At the transition-state theory on optB88-vdW//r2SCAN+rVV10 level, H2 adsorbed on a full inhibitor layer of ethanol (bound by EtOH + OH* → C2H5O* + H2O; 3.4 per nm²) on a-SiO₂ slab with 4.1 surface OH per nm² (1.45 nm² of surface per supercell) (remark: r2SCAN+rVV10 missed its lab check on layers' densities and losses; one patch of a glass that a learned potential made; the slab has a lower form) shows an Arrhenius E_des for intact molecular desorption at 250 °C of 0.08 eV, a log10 of the rate constant for non-dissociative desorption in s⁻¹ at 150 °C of 11.3, a log10 of the rate constant for non-dissociative desorption in s⁻¹ at 250 °C of 11.5, a log10 of the rate constant for non-dissociative desorption in s⁻¹ at 350 °C of 11.6 and a log10 of the rate constant for non-dissociative desorption in s⁻¹ at 450 °C of 11.7.
At the DFT (r2SCAN) level, the hcp Ru(0001) / hcp Ru(0001) interface with 12.3 N atoms per nm² inserted (bottom-to-top order, close-packed directions parallel) (remark: this method missed its lab check; an idealized interface) shows a W_sep (weakest cleavage plane) of 2.47 J m⁻².
At the r2SCAN+rVV10 level, RuCp2 adsorbed on amorphous InGaZnO4 with 6.9 OH per nm² (molecular adsorbate, areal density 0.86 nm⁻²) (remark: one small patch, and a learned potential made the glass; the surface is metastable, as it has a lower form) shows a surface deformation energy of 0.12 eV, an energy cost of distorting the adsorbate from its free geometry to its adsorbed geometry of 0.03 eV, an interaction energy of the deformed adsorbate and surface of -1.13 eV and a change in nonlocal dispersion energy on adsorption of -0.51 eV.
At the r2SCAN+rVV10 level, the reaction Ru(EtCp)2 → C14H17Ru* + H* (by C-H scission; Ru(EtCp)2 = bis(ethylcyclopentadienyl)ruthenium) at a full inhibitor layer of trimethoxy(propyl)silane (bound by Si(nPr)(OMe)3 → SiC5H13O2* + CH2O* + ½ H2; 2.0 per nm²) on bare Mo(110) slab (1.54 nm² of surface per supercell) (remark: not checked against measurements) shows a reaction energy from the separated reactants to the adsorbed products of -0.57 eV.
At the transition-state theory on HSE06-D3(BJ)//r2SCAN+rVV10 level, the reaction Si-H* + TiBr4 → Si-TiBr3* + HBr on Si(100)-(2×1) with two H per dimer, one on each dimer atom (in-plane cell area 1.18 nm², pressure of the gas 10 Pa) (remark: r2SCAN+rVV10 missed its lab check on sticking probabilities; with estimated vibrations) shows a base-10 logarithm of the unimolecular rate constant from the adsorbed state in s⁻¹ at 250 °C of -1.6.
At the r2SCAN on HSE06 geometries level, Bᵢ in monoclinic hafnium oxide (q = 0, S = 1/2, approximately C1 symmetry) (remark: this charge is never the stable one) shows a total spin population on the B atoms of 0.42 electrons, a total spin population on the Hf atoms of 0.28 electrons and a total spin population on the O atoms of 0.30 electrons.
According to DFT (r2SCAN), a Ga atom (bonded to 5 O; to 4 O without the defect; 3.75 Å from the defect) at interstitial H (charge +1; as a hydroxyl; nearest metals Ga at 2.4 Å, Ga at 2.5 Å, Ga at 2.5 Å, Ga at 2.7 Å and Ga at 2.8 Å) in amorphous-phase Ga₂O₃ (remark: not checked against measurements; a learned potential made the glass; without the cell's charged background, about 0.2 eV higher per unit of positive charge; with the core hole its sign may differ) has an initial-state Ga 1s binding energy relative to the average for gallium in the defect-free film of 0.18 eV and a Ga 1s binding energy shift in the initial-state approximation, relative to the same atom without the defect of -0.02 eV.
According to r2SCAN + T-matrix and Boltzmann transport, P_In in zincblende indium arsenide (charge state +2, free-carrier scattering neglected, defect concentration 1 × 10²⁰ cm⁻³) (remark: this method missed its lab check on dopants that give free carriers; the defect's scattering is probably a little low; the host's gap nearly or wholly closes in this functional) has a mean phonon-defect scattering rate at 0.5 THz (force-constant perturbation only) of 0.016 ns⁻¹, a mean phonon-defect scattering rate at 1 THz (force-constant perturbation only) of 1.1 ns⁻¹, a mean phonon-defect scattering rate at 1.5 THz (force-constant perturbation only) of 44 ns⁻¹ and a mean phonon-defect scattering rate at 2 THz (force-constant perturbation only) of 73 ns⁻¹.
At the DFT-PBEsol level, B migration by the interstitial mechanism in Pt (Fm-3m) (path: the lowest for long-range travel) (remark: this method missed its lab check) shows a lowest eigenvalue of the saddle-point elastic dipole tensor relative to the orientation-averaged ground state (positive for lattice expansion) of -5.3 eV, a middle principal value of the elastic dipole difference between the transition state and the orientational average of the ground state, positive for expansion of 9.7 eV and a max. principal value of the migration dipole tensor, transition state minus orientational average of the ground state (> 0 for expansion) of 9.7 eV.
At the r2SCAN+rVV10 level, t-phase Hf₀.₅Zr₀.₅O₂ (P42/nmc) with 3.12% Ca (cation-site basis) and 1.56% compensating O vacancies (O-site basis) (polar-phase (111) in-plane lattice, ε∥ = -3%, this phase in its lowest-energy epitaxial orientation, single quasirandom Zr₁₆Hf₁₅CaO₆₃ supercell) (remark: the tetragonal cell is distorted, and is tetragonal only on average) shows an average Bader charge of Ca of 1.59 e, an average Bader charge of Hf of 2.72 e, an average Bader charge of Zr of 2.68 e and an average Bader charge of O of -1.35 e.